At the r²SCAN shifted to the HSE06 gap level, ErPaMoO₆ in P4₂nm shows a static refractive index n(0) of 2.23, a high-frequency dielectric constant of 4.98, a n(589 nm) of 2.35, a long-wavelength birefringence of 0.162, a birefringence at a wavelength of 589 nm of 0.122 and an optical absorption edge at 1 μm⁻¹ (direct transitions only) of 1.84 eV.
According to r²SCAN shifted to the HSE06 gap, SrCa₂BN₃ in P4/mmm has a static refractive index n(0) of 2.21, a high-frequency dielectric constant of 4.90, a n(589 nm) of 2.48, a long-wavelength birefringence of 0.432, a birefringence at a wavelength of 589 nm of 0.652 and an optical absorption edge at 1 μm⁻¹ (direct transitions only) of 1.92 eV.
According to r²SCAN+rVV10 shifted to the HSE06 gap, Tl3NpSb3Se8 in R-3m has a static refractive index n(0) of 3.81, a high-frequency dielectric constant of 14.6, a n(589 nm) of 4.87, a long-wavelength birefringence of 0.001, a birefringence at a wavelength of 589 nm of 0.346 and an optical absorption edge at 1 μm⁻¹ (direct transitions only) of 1.06 eV.
According to r²SCAN+rVV10 shifted to the HSE06 gap, RaTe₃ in P-42₁m has a static refractive index n(0) of 3.18, a high-frequency dielectric constant of 10.1, a n(589 nm) of 4.14, a long-wavelength birefringence of 0.143, a birefringence at a wavelength of 589 nm of 0.565 and an optical absorption edge at 1 μm⁻¹ (direct transitions only) of 1.78 eV.